Calculated properties

According to r²SCAN+rVV10 with HSE06 band edges, Pt(001) on top of rutile-type TiO$_{2}$(101) has an n-type barrier height of 1.03 eV. Measurements on Pt on TiO2 (rutile) find a Schottky barrier for electrons of 0 eV (n-type, in hydrogen atmosphere). At the HSE06 with r²SCAN's spin-orbit shift level, a bilayer with CaI$_{2}$ on top of GaSe shows a calculated band gap of the bottom layer of 2.98 eV and a calculated band gap of the top layer of 4.65 eV. According to r²SCAN+rVV10, Cu(100) grown on Ba$_{2}$OTe(001) (remark: this method failed a lab check: work of separation) has a separation work of 0.793 J/m2. At the r²SCAN+rVV10 level, Pt$_{2}$Si(112) grown on ZnGeAs$_{2}$(110) (remark: this method failed a lab check: work of separation) shows a separation work of 1.81 J/m2. According to r²SCAN+rVV10, SrTiO$_{3}$(110) grown on TlI(001) has a separation work of 0.545 J/m2, a minimum interfacial distance of 2.45 Å and an interfacial dipole energy of 0.0307 eV. At the r²SCAN+rVV10 level, P-6m2 TaN(10-10) on Im-3m V(100) shows a separation work of 5.10 J/m2, a minimum interfacial distance of 1.87 Å and a contact potential difference of 1.55 eV. At the r²SCAN+rVV10 with HSE06 band edges level, monolayer MoSi2N4 on ZrSiS (remark: this method failed a lab check: a barrier's change between two contacts, against spectra) shows an n-type barrier height of 1.27 eV and a p-type barrier height of 1.11 eV. At the r²SCAN+rVV10 level, Cr$_{2}$AlC(0001) grown on Cu$_{2}$CdGeTe$_{4}$(110) shows a minimum interfacial distance of 2.47 Å and an interfacial dipole energy of -0.0427 eV. At the r²SCAN+rVV10 level, Ru(0001) grown on Sr$_{2}$Si(010) shows a minimum interfacial distance of 2.45 Å and an interfacial dipole energy of 2.86 eV. According to r²SCAN+rVV10, K$_{2}$PtS$_{2}$(011) grown on InP(110) has a separation work of 0.340 J/m2, a minimum interfacial distance of 2.89 Å and an interfacial dipole energy of -1.34 eV. At the r²SCAN+rVV10 with HSE06 band edges level, Pmc21 ScAlN2(010) [wurtzite (10-10)] on I23 Bi12SiO20(100), fit 2 shows a VBO (film relative to the substrate) of 1.13 eV and a CBO (film relative to the substrate) of 1.97 eV. According to r²SCAN with HSE06 band edges, CaGa on amorphous HfO2 (remark: a learned potential made the glass; doubtful) has a p-type barrier height of 4.61 eV. At the r²SCAN+rVV10 level, CoSi$_{2}$(110) grown on La$_{2}$Zr$_{2}$O$_{7}$(110) (remark: this method failed a lab check: work of separation) shows a separation work of 1.15 J/m2. At the r²SCAN+rVV10 level, PtO2 on SnS2 shows an areal binding energy of 15.1 meV Å⁻², an interlayer spacing of 2.98 Å and an interface dipole potential step of 0.113 eV. At the r²SCAN+rVV10 level, V$_{2}$AlC(10-10) grown on LaAsTe(101) shows a minimum interfacial distance of 2.40 Å and an interfacial dipole energy of 0.467 eV. At the r²SCAN+rVV10 level, Fm-3m Pt(100) on Pm-3m Cu3Au(100) shows a separation work of 4.30 J/m2, a minimum interfacial distance of 2.46 Å and a contact potential difference of 1.26 eV.